## InAsSe (space group Pbam), temperature: 300, grain: 20
r2SCAN+rVV10 results
lattice thermal conductivity along c at 300 K by the Boltzmann equation in r2SCAN: 10.64 W/(m K)

## double perovskite Ca₂ScNbO₆, temperature: 300
r2SCAN results
lattice thermal conductivity along c at 300 K by the Boltzmann equation in r2SCAN: 5.22 W/(m K)

## ordered Mg₀.₇₅Zn₀.₂₅Te (space group I-42m), temperature: 300
r2SCAN results
lattice thermal conductivity along c at 300 K by the Boltzmann equation in r2SCAN: 11.99 W/(m K)

## ZnAlON (space group Pmn2₁), temperature: 300
r2SCAN results
lattice thermal conductivity along c at 300 K by the Boltzmann equation in r2SCAN: 36.27 W/(m K)